Calculated properties

| compound | system | method | remark | initial-state component of the O 1s binding energy shift with respect to the substrate line [eV] |
|---|---|---|---|---|
| hydroxylated α-cristobalite SiO$_{2}$(101) (single silanols, 4.9 OH/nm²) | surface O atom (bonded to Si, and to Sb of the adsorbate; 0.4 Å below the adsorbate-free surface's top heavy atom) beside the adsorbed product of the step O-Sb(OEt)2* + Te(SiMe3)2 → O-Sb(OEt)(Te(SiMe3))* + SiMe3(OEt) (earlier: Sb(OEt)3 binds at O-H and loses OEt as EtOH), 0.61 nm⁻² coverage | r2SCAN ΔSCF on r2SCAN+rVV10 geometries | its lab check passed, but had no case like this; the product may have lower forms | -0.32 |
| hydroxylated hexagonal La$_{2}$O$_{3}$(0001) with a surface OH concentration of 10.0 × 10¹⁴ cm⁻² | O atom (in C4H13N2OZr; bonded to H and Zr; accepting an H bond from O) of the adsorbed product of the step O-Zr(NMe2)3* + H2O → O-Zr(NMe2)2(OH)* + HNMe2 (earlier: Zr(NMe2)4 binds at O-H and loses NMe2 as HNMe2), 0.83 nm⁻² coverage | r2SCAN ΔSCF on r2SCAN+rVV10 geometries | its lab check passed, but had no case like this; one of several forms of this termination; the surface is metastable, as it has a lower form; the substrate's O line converged slowly; the product may have lower forms | 0.54 |